Within rev-vdW-DF2, the band of the O-H stretch of hydrogen-bonded OH bonded to Si (one mode per cell) at the reacting site before the step O-H* + O-Hf(NEtMe)3* → (O)2Hf(NEtMe)2* + HNEtMe (earlier: Hf(NEtMe)4 binds at O-H and loses NEtMe as HNEtMe) on amorphous SiO2 with 4.1 OH/nm² (1.5 nm² cell) (remark: such values missed their lab check in r2SCAN+rVV10; one small patch, and a learned potential made the glass) is found to have a harmonic wavenumber of 2977 cm-1.
Within RPBE at r2SCAN's lattice, C at a substitutional site neighboring interstitial O in diamond cubic Si in Fd-3m (charge 0, Cs symmetry, local vibrational mode: the highest of 5, an asymmetric Si-O-Si stretch) is found to have a harmonic wavenumber (64-site cell, one k-point) of 1087 cm-1.